Computed values

Sr2TiSnO6 in No. 123, P4/mmm site ordering, fraction of unlike pairs = 33%; rev-vdW-DF2 (remark: doubtful: it includes the strain energy of another functional's geometry); relative energy E_rel (reference: Fm-3m ordering): 14.76 meV atom⁻¹
Ba2SnPbO6 in No. 123, P4/mmm site ordering, fraction of unlike pairs = 67%; TPSS (remark: doubtful: it includes the strain energy of another functional's geometry); relative energy E_rel (reference: Fm-3m ordering): 3.791 meV atom⁻¹
Sr2HfTiO6 in No. 123, P4/mmm site ordering, fraction of unlike pairs = 33%; PBE (remark: doubtful: it includes the strain energy of another functional's geometry); relative energy E_rel (reference: Fm-3m ordering): 14.03 meV atom⁻¹
BiInH6 in No. 123, P4/mmm site ordering, fraction of unlike pairs = 33%; PBEsol; relative energy E_rel (reference: Fm-3m ordering): 11.13 meV atom⁻¹
Pb2TiSnO6 in No. 123, P4/mmm site ordering, fraction of unlike pairs = 33%; PBEsol; relative energy E_rel (reference: Fm-3m ordering): 11.30 meV atom⁻¹
LiAg2Al in No. 123, P4/mmm site ordering, fraction of unlike pairs = 33%; PET-MAD-S 1.6 (machine-learned potential); relative energy E_rel (reference: Fm-3m ordering): 65.93 meV atom⁻¹
Pb2HfNbO6 in No. 123, P4/mmm site ordering, fraction of unlike pairs = 33%; revTPSS (remark: doubtful: it includes the strain energy of another functional's geometry); relative energy E_rel (reference: Fm-3m ordering): -11.38 meV atom⁻¹